Simulation summary

When Ta4WMoAg2 in Amm2 is calculated with LAK, the average DOS within approximately ±0.2 eV of the Fermi level is 0.726 states/eV per atom.

We ran SCAN+rVV10 on AsLa₂Te in No. 160 and found that its mean atomic volume is 31.8 A^3/atom.

We ran LDA on Ag₂BeSe₄Si in No. 82 and found that its hole conductivity effective mass (directional harmonic mean) is 0.319 m0.

We ran WC on Fe₃RuSc₄ in No. 229 and found that its average DOS within approximately ±0.4 eV of the Fermi level is 1.315 states/eV per atom, its spin polarization P close to the Fermi level is -58.83 % and its maximum atom-resolved spin moment is 1.056 Bohr magnetons.

When GeO₂ (germanium dioxide) in No. 87 is calculated with HSE06, the crystal density is 5.117 g cm⁻³, the nearest-neighbor distance averaged over all atoms is 1.873 Å, the a-axis lattice constant is 9.749 Å, the c lattice constant is 2.858 Å and the average distance from the Ge site to its 6 nearest neighbors is 1.893 Å. In the lab, GeO2 (amorphous, glass) shows a density of 3.65 g/cm³.

We ran HSE06 on O₄SiSn in No. 82 (pressure: 2.5 GPa) and found that its theoretical energy gap is 5.25 eV.

We ran HSE06+D3(BJ) on Hf₃PtSe₈ in No. 164 (biaxially strained by -0.8% in the (0001) plane) and found that its frequency of the lowest Γ-point optical mode (negative values denote imaginary frequencies) is 20.36 cm^-1.

We ran PBEsol on CdHg₃STe₃ in No. 38 (biaxially strained by -0.8% in the (001) plane) (remark: without LO-TO splitting) and found that its maximum zone-center phonon frequency (no LO-TO splitting) is 221 cm^-1.

When S₃Sc₄SeTe₃ in No. 5 is calculated with PBEsol (remark: doubtful), the hole conductivity effective mass (directional harmonic mean) is 0.361 m0.

We ran LAK on L12 Pt3Ti in Pm-3m and found that its average vF is 2.643 10⁵ m/s.

When Ag₂Sb in No. 225 is calculated with AM05, the mean atomic volume is 22.9 A^3/atom.

When Pd3Cu5 in Cmmm is calculated with SevenNet-0 (machine-learned potential) (remark: without LO-TO splitting), the maximum zone-center phonon frequency (no LO-TO splitting) is 218 cm^-1.

When Br₆MgSn in No. 148 (+3% biaxial strain parallel to (0001), zero out-of-plane strain) is calculated with HSE06, the theoretical lowest direct band-gap energy E_dir is 2.219 eV, the strain energy per atom is 5.981 meV/atom and the mean in-plane stress (negative in compression) is 1.024 GPa.

We ran LDA on ZnSiN₂ (zinc silicon nitride) in No. 122 and found that its incompressibility is 222 GPa.

We ran revTPSS on Ti2NbC in C2/m (remark: doubtful: it includes the strain energy of another functional's geometry) and found that its E_form is -0.49 eV atom⁻¹.

When AuPd₃Zn₄ in No. 123 is calculated with PET-MAD-S 1.6 (machine-learned potential) (remark: without LO-TO splitting), the maximum zone-center phonon frequency (no LO-TO splitting) is 198 cm^-1.

When Al₅GaP₆ in No. 115 is calculated with r2SCAN, the a-axis lattice constant is 3.868 Å, the c lattice constant is 16.40 Å, the crystal density is 2.643 g cm⁻³ and the nearest-neighbor distance averaged over all atoms is 2.368 Å.

We ran vdW-DF2 on IrRu in No. 221 (remark: doubtful; without LO-TO splitting) and found that its maximum zone-center phonon frequency (no LO-TO splitting) is 112 cm^-1.

When GeInO₇SiY in No. 1 is calculated with r2SCAN, the maximum phonon frequency at Γ (simulation cell) is 1007 cm^-1 and the YInGe₂O₇–YInSi₂O₇ mixing energy (C2 endmembers as reference) is 5.937 meV/atom.

We ran HSEsol on Pt₄Ti₃ in No. 139 (uniaxial [100] strain of -0.8%) and found that its mean atomic volume is 15.4 A^3/atom.

When Ag₃C₆LiNa₂ in No. 155 (uniaxial [11-20] strain of +1.5%) is calculated with r2SCAN, the strain energy per atom is 0.174 meV/atom and the uniaxial stress σ (positive in tension) is 0.195 GPa.

When CdHf₂ in No. 139 (fixed Hf₂Sb cell) is calculated with r2SCAN, the average DOS within approximately ±0.2 eV of the Fermi level is 0.891 states/eV per atom, the average vF is 3.919 10⁵ m/s, the direction-averaged Drude plasma frequency is 4.585 eV, the Drude ħω_p (ab-plane component) is 4.870 eV, the intraband plasma frequency ωp (E ∥ c) is 3.953 eV and the direction-averaged resistivity scaling figure of merit (ρ0λ) is 11.28 10⁻¹⁶ Ω m².

We ran HSE06 on N₂OTiZr in No. 12 (remark: doubtful: the cell and its end members may not have kept one structure) and found that its Ti₂N₂O–Zr₂N₂O mixing energy (C2/m endmembers as reference) is -39.68 meV/atom.

When C₂Ta₂Zr in No. 71 is calculated with LDA (remark: doubtful: it includes the strain energy of another functional's geometry), the E_form is -0.72 eV atom⁻¹.